First-principles data

We ran PBEsol on a (010)-oriented surface of calcium zirconate [Cmcm] (thickness t = 20.7 Å) and found that its ionization potential is 3.10 eV. When a (001)-oriented surface of HfW2TiO8 [Immm] (thickness t = 10.3 Å) is calculated with BLYP (remark: doubtful: it includes the strain energy of another functional's geometry), the surface energy σ is 0.85 J m⁻². We ran HSE06 on a (100)-oriented surface of TaPd [P4/nmm] (thickness t = 9.8 Å) and found that its DOS within ~0.2 eV of EF is 0.796 states/eV per atom. We ran r2SCAN on a neutral vacancy on the zirconium sublattice (V_Zr) in Zr2Br5Cl [Amm2] (32-atom simulation cell, with respect to the elemental phases) (remark: doubtful: it includes the strain energy of another functional's geometry) and found that its energy of formation is 1.83 eV. We ran HISS on a (100)-oriented surface of CoIn2 [Fddd] (thickness t = 5.2 Å) and found that its DOS within ~0.2 eV of EF is 0.319 states/eV per atom, its spin polarization P close to the Fermi level is 19.07 % and its maximum site-projected spin moment is 1.905 μB. We ran PBEsol on a (010)-oriented surface of Sr5CaZn6 [Cmmm] (thickness t = 8.0 Å) and found that its surface energy σ is 0.64 J m⁻². We ran mBEEF on a neutral Zr vacancy in YZrSb [I4/mmm] (30-atom cell, from the pure elements) (remark: doubtful: it includes the strain energy of another functional's geometry) and found that its energy of formation is 1.51 eV. We ran PBEsol on the (110) surface of Rh4CoNi4 [I4/mmm] (10.8 Å film) (remark: doubtful) and found that its DOS within ~0.2 eV of EF is 1.478 states/eV per atom and its maximum site-projected spin moment is 1.929 μB. We ran r2SCAN on nickel-site iron (Fe_Ni) (12-fold site) in Ni4GeSi [P4mm] (1 in every 16 substituted) and found that its DOS within ~0.4 eV of EF is 0.455 states/eV per atom. When a (010)-oriented surface of InGa4As4Sb [Cm] (thickness t = 6.2 Å) is calculated with LDA, the calculated bandgap is 0.29 eV. When zirconium-site tantalum (Ta_Zr) in ZrTiSe4 [P2/m] (1 in every 4 substituted) is calculated with rVV10, the DOS within ~0.4 eV of EF is 0.416 states/eV per atom. We ran r2SCAN+SOC on a (100)-oriented surface of CaScTiPt2 [I-4m2] (thickness t = 13.1 Å) and found that its DOS within ~0.2 eV of EF is 0.904 states/eV per atom. When the (101) surface of RuCu2Al3 [P4/mmm] (14.2 Å film) is calculated with HSE12s, the DOS within ~0.2 eV of EF is 0.223 states/eV per atom. When scandium-site titanium (Ti_Sc) (6-fold site) in Sc5InAl2 [I4/mcm] (1 in every 20 substituted) is calculated with r2SCAN, the substitution energy is 0.61 eV. When a (0001)-oriented surface of Au2SnSb2 [R-3m] (thickness t = 8.0 Å) is calculated with r2SCAN, the E_vac − EF is 4.43 eV. When the (111) surface of RhNi3 [Pm-3m] (4.1 Å film) is calculated with PBEsol+SOC, the DOS within ~0.2 eV of EF is 1.590 states/eV per atom, the maximum site-projected spin moment is 0.897 μB and the maximum absolute m_orb over all atomic sites is 0.058 μB. We ran r2SCAN on a (11-20)-oriented surface of BaIrRhCu [R3m] (thickness t = 6.5 Å) (remark: doubtful) and found that its E_vac − EF is 3.39 eV. We ran HSE06 on lanthanum-site strontium (Sr_La) (next to 8 La, 2 Ru and 2 Sn) in La4RuSn [C2/c] (1 in every 16 substituted) (remark: doubtful: the cells may differ in a second way, such as a distortion that only some of them made, so their differences needn't come from the stated change) and found that its DOS within ~0.4 eV of EF is 0.714 states/eV per atom. We ran MS0 on Sc6PtSeS [P-6] and found that its E_form is -1.02 eV/atom. When Pt5Cu4 [I4/mmm] is calculated with LDA (remark: doubtful: it includes the strain energy of another functional's geometry), the E_form is -0.04 eV/atom. When a (110)-oriented surface of B2 ScAg [Pm-3m] (thickness t = 9.6 Å) is calculated with PET-OMat-S (machine-learned potential), the surface energy σ is 1.02 J m⁻². When MoW3Pt4 [Fmm2] is calculated with PET-OMAD-S (machine-learned potential), the atomic volume is 15.0 A^3/atom. We ran MACE-MPA-0 (machine-learned potential) on Hf5Cr3Zn4N4 [Cm] (remark: doubtful: the cells may differ in a second way, such as a distortion that only some of them made, so their differences needn't come from the stated change) and found that its E_form is -0.70 eV/atom. When the (101) surface of Cs2VCl4Br2 [I4/mmm] (11.9 Å film) is calculated with r2SCAN, the ionization potential is 5.97 eV. We ran r2SCAN on aluminum-site gold (Au_Al) in tetragonal Pt3Al [P4/mbm] (1 in every 8 substituted) and found that its DOS within ~0.4 eV of EF is 0.642 states/eV per atom. When Sn substituting for Sb in SbTe5 [P2/m] (1 in 4) is calculated with optB88-vdW (remark: doubtful: it includes the strain energy of another functional's geometry), the substitution energy is -0.33 eV. We ran r2SCAN on a (10-10)-oriented surface of Pd4Cu3Ga2 [P-3m1] (thickness t = 3.6 Å) (remark: doubtful) and found that its DOS within ~0.2 eV of EF is 0.269 states/eV per atom. We ran SCAN+rVV10 on a 2D sheet of WSnS4 [C2/m] (thickness of 4 layers) and found that its DOS within ~0.2 eV of EF is 0.262 states/eV per atom. We ran r2SCAN on the (11-20) surface of Ba2SrZn2Ga2 [R-3m] (11.2 Å film) and found that its surface energy σ is 0.64 J m⁻². When a (110)-oriented surface of Rb3TaSe2Po2 [Fmm2] (thickness t = 8.5 Å) is calculated with PBEsol, the E_vac − E_CBM is 3.10 eV. When a (110)-oriented surface of Ti5Rh4Pd [P4/mmm] (thickness t = 8.2 Å) is calculated with HSE06 (remark: doubtful: it includes the strain energy of another functional's geometry), the surface energy σ is 1.87 J m⁻². We ran HSE06 on a neutral Pt vacancy (9-fold site) in LaPt3Sb [I4mm] (25-atom cell, from the pure elements) (remark: doubtful: it includes the strain energy of another functional's geometry) and found that its energy of formation is 2.00 eV.